RPBE//rev-vdW-DF2 gives NH2(ads) on Ir(211) (1.6 CH3C5H4/nm² preadsorbed) (simulation cell of 1.82 nm² in the surface plane) (remark: the same calculation in rev-vdW-DF2 missed its lab check on clean surfaces) a formation energy relative to NH3(g) and H2(g) of -0.62 eV.
optB88-vdW//rev-vdW-DF2 gives the reaction Rh(acac)(cod)* → Rh(cod)* + acac* on Rh(211) precovered with 11.2 H per nm² (1.78 nm² cell, acac: acetylacetonate, cod: 1,5-cyclooctadiene) (remark: the same calculation in rev-vdW-DF2 missed its lab check on clean surfaces' barriers; only an estimate, as no saddle converged) an energy barrier for the surface reaction from the adsorbed initial state of 0.06 eV.
ωB97M-V/SMD//B3LYP-D4 predicts that TS2 for aqueous cleavage of the Si-Si bond of Si(SiH3)(OH)2-SiH3 (silicon cluster model) by HF2⁻ (2 further explicit waters, etchant at 1 mol/L, associative path; at this point: Si-Si breaks) has a Wiberg index of the scissile Si–Si bond to the leaving group of 0.26, an IAO charge on the central Si atom of 1.48 e and an IAO partial charge of the leaving silicon atom of -0.23 e.
r²SCAN with a full core hole predicts that an O atom (neighbours Ga at 1.85 Å (which has 4 O), Ga at 1.86 Å (4 O), Ga at 1.93 Å (3 O); 3.13 Å from the defect) at an O vacancy (charge 0; the missing O was bonded to 3 Ga; nearest metals Ga at 1.4 Å, Ga at 1.6 Å, Ga at 2.3 Å, Ga at 3.4 Å and Zn at 3.4 Å) in amorphous Ga-Zn mixed oxide with a molar Ga-to-Zn ratio of 2:1 (1 eV smearing, energy calibration from the experimental ZnO peak position) (remark: such values missed their lab check; a learned potential made the glass) has an O K-edge absorption onset at a cross section of 0.25 Mb of 533.01 eV, a center of mass of the O K-edge XAS spectrum between 528 and 548 eV of 538.86 eV, a 1st peak energy in O K-XANES (of 3 peaks) of 534.6 eV, an absorption peak position E_peak at the O K edge (peak 2 of 3) of 538.7 eV and an O K-edge XANES peak position (peak 3 of 3) of 546.2 eV.
r2SCAN predicts that interstitial silver atom at a 90° Shockley partial dislocation in Si (Fd-3m) (Burgers vector 1/6⟨112⟩, line along ⟨110⟩, glide plane (111), core structure: glide set, with the double-period reconstruction, one defect per 15.4 Å of line) (remark: this method missed its lab check) has a defect–dislocation binding energy for q = +1, positive for attraction of 1.01 eV.
ωB97M-V//ωB97X-D3(BJ) predicts that the Mo(C6H6)(CO)2···Si2H6 precursor complex on the gas-phase oxidative-addition pathway to Mo(C6H6)(SiH3)2(CO)2 (singlet spin state) (remark: not checked against measurements) has a relative enthalpy at 298 K (vs. separated reactants) of -135.3 kJ/mol.
r²SCAN molecular dynamics gives the recoil ejection of H from the surface of Ge(100)-(2×1) where each dimer bears one SH on one atom and one H on the other, the SH all on the same side of the row (3.314 eV primary knock-on atom H, 0.89 Å deeper than the outermost atom, 1 H–Ge bond to the slab, directed along the normal toward vacuum, 1.28 nm² cell, 0 K, one simulation) a peak pull-back force F_max(H) of 2.69 eV/Å, a height gained by the hydrogen atom at the force maximum of 0.53 Å, an off-normal flight angle at the point of H escape of 28 deg, a lateral kinetic energy of the H atom as it clears the surface of 0.05 eV, a substrate kinetic energy as the hydrogen atom escapes from the surface of 0.03 eV and a maximum atomic displacement in the slab as the H atom clears the surface of 0.04 Å.
r2SCAN predicts that La on Hf's site next to interstitial Cu in monoclinic HfO2 (P21/c) (charge -2, atom: Cu with 3 O at 1.94 to 2.44 Å and 4 Hf at 2.56 to 2.80 Å, part of the defect) has a net Bader charge on Cu in the ground state of -0.05 e.
RPBE//rev-vdW-DF2 gives the reaction Al(N(CH3)2)(Me-amd)* → Al(Me-amd)* + N(CH3)2* on Al/Cu-terminated η2-CuAl(001) (axes b < c < a) (Me-amd: N,N'-dimethylacetamidinate) (remark: the barrier may be too low, as DFT didn't follow the whole path) an energy barrier for the surface reaction from the adsorbed initial state of 1.54 eV.
r²SCAN molecular dynamics gives the recoil ejection of SO from the surface of monolayer of MoS2, then modified (S replaced by 2 O: 2.9 per nm²) (T = 0 K, supercell area 1.40 nm², outward normal recoil of the whole SO species, with its S atom 0.87 Å deeper than the topmost atom and 2 S–O bonds to the surface) (remark: not checked against measurements; may be off, as the trajectory didn't conserve energy well; the threshold for a recoil of one of its atoms alone could be quite different) an Eth (S ejected as SO2) of 2.41 eV.
HSE06 on r²SCAN geometries predicts that C_In at the In core of the 90° Shockley partial dislocation in InP (F-43m) (Burgers vector 1/6⟨112⟩, line along ⟨110⟩, glide plane (111), core structure: glide set, with the double-period reconstruction, one defect per 16.7 Å of line) (remark: not checked against measurements) has a ground-state charge of the core-segregated defect, Fermi level 64% of the gap above the valence band edge of 2 e, a stable q (bulk site, EF 64% of the way from VBM to CBM) of 1 e, an ε(+1/0) − E_VBM in the bulk of 1.07 eV and an ε(0/-1) − E_VBM in the bulk of 1.28 eV.
HSE06 on r²SCAN geometries predicts that an O atom (bonded to 2 In, 1 Ga and 1 Zn; 3.13 Å from the defect) at an O vacancy holding one H (charge -1; as H on metal; the missing O was bonded to 1 In, 1 Ga and 1 Zn; nearest metals Zn at 1.7 Å, Ga at 1.7 Å, In at 2.3 Å, In at 2.8 Å and Zn at 3.2 Å) in non-crystalline In–Ga–Zn oxide with [In]:[Ga]:[Zn] = 2:1:3 (remark: such values missed their lab check; a learned potential made the glass; it may ionize in a larger cell; metals trap two of the electrons, and in HSE06 such forms are almost never as stable as charge +1) has an oxygen-17 quadrupolar coupling C_Q of -1.65 MHz.